| formula | space group | theory | result |
|---|---|---|---|
| Pb3Cu8ZnO8 | C2 | r2SCAN+U | density 7.51 g/cm³; energy above competing phases 44 meV/atom |
| Ga7Hf8N8S2Cl4 | P-3 | r2SCAN+rVV10 | net moment 0.00 μB per atom |